Calculated properties

[GGA-PBE] NaGaSiGeO6 (C2, No. 5) (remark: doubtful: it includes the strain energy of another functional's geometry): mixing enthalpy with respect to C2/c NaGaSi2O6 and C2/c NaGaGe2O6 = 6.388 meV/atom